Q: What does PBE+D3(BJ) give for a sheet of Bi2Sb2Se3STe2 in Pm (1 layer)?
A: The calculated bandgap energy is 1.0 eV.

Q: What does GGA-PBE give for a neutral missing zinc atom (v$_{\mathrm{Zn}}$) (site 1 of 2) in InZn$_2$Sc$_3$O$_8$ in #8 (28-atom cell)?
A: The total magnetization of the cell is 2 Bohr magnetons and the maximum spin magnetic moment on a single atom is 0.572 Bohr magnetons.

Q: What does GGA-PBE give for ScLaTe in #129?
A: The density of states within about 0.2 eV of the Fermi energy is 0.908 states/eV per atom.

Q: What does HSE give for Sn2GeSe6 in C2/m (remark: doubtful: the step to a band edge, which was taken from another method's bands, may not hold here)?
A: The calculated bandgap energy is 0.6 eV.

Task: estimate the HSE03 result for Mo substituting for W in a sheet of WS2 (1 in 12).
Answer: ionization energy 6.1 eV

Q: What does r²SCAN+rVV10 give for zinc replacing aluminum (Zn$_{\mathrm{Al}}$) in InAlGaScO$_6$ in #146 (1 in 4)?
A: The total magnetization of the cell is 1 Bohr magnetons and the maximum spin magnetic moment on a single atom is 0.130 Bohr magnetons.

Q: What does GGA-PBE give for the (11-20) surface of Hf3ZrCN3 in R3m (8.1 Å film)?
A: The electron work function is 3.2 eV.

Q: What does PET-OMat-S (machine-learned potential) give for CuNiSi in #216?
A: The formation enthalpy is -0.1 eV per atom.

Task: estimate the GGA-PBEsol result for ZnRuB$_4$ in #25.
Answer: density of states within about 0.2 eV of the Fermi energy 0.378 states/eV per atom

Task: estimate the revPBE result for LuMg$_2$B$_6$ in #65 (remark: doubtful: it includes the strain energy of another functional's geometry).
Answer: formation enthalpy -0.3 eV per atom

Task: estimate the PBE+D3(BJ) result for chromium replacing molybdenum (Cr$_{\mathrm{Mo}}$) in MoWS$_2$Se$_2$ in #187 (1 in 4) (remark: doubtful).
Answer: a 3.200 Å, unit-cell parameter c 12.45 Å, ⟨d$_{NN}$⟩ (dopant site, 6-fold coordination) 2.439 Å and relative change in mean atomic volume -0.786 %

Q: What does GGA-PBE give for IrPtGeSi in #31?
A: The density of states within about 0.2 eV of the Fermi energy is 0.140 states/eV per atom.

Q: What does HSE give for the (11-20) surface of Sn2STe in R-3m (4.3 Å film)?
A: The calculated bandgap energy is 1.6 eV.

Q: What does GGA-PBE give for the NiPt$_2$Ti$_3$Ge$_3$ (100) surface in #119 (6.2 Å film)?
A: The mean distance to the closest neighbouring atom is 2.465 Å, the film thickness measured between the outermost atomic centers is 4.498 Å and the shortest nearest-neighbor distance is 2.326 Å.

Q: What does PBE+D3 give for a two-dimensional structure of GaInSSe in #160 (3 layers)?
A: The calculated E$_g$ (direct) is 0.816 eV.

Q: What does PBE+D3(BJ) give for As substituting for Se in Mg2SnZn3S3Se3 in P31m (1 in 9) (remark: doubtful)?
A: The total magnetization of the cell is 0.500 Bohr magnetons and the maximum spin magnetic moment on a single atom is 0.131 Bohr magnetons.